Task: estimate the r2SCAN+rVV10 result for Pca2₁ HfO<sub>2</sub> with 3.12% Sr on cation sites, compensated by vacancies on 1.56% of O sites ((111) film at 0% biaxial strain, one quasi-random Hf31SrO63 cell).
Answer: mean Born effective charge of Sr 2.65 e, mean Born effective charge of Hf 5.17 e and mean Born effective charge of O -2.59 e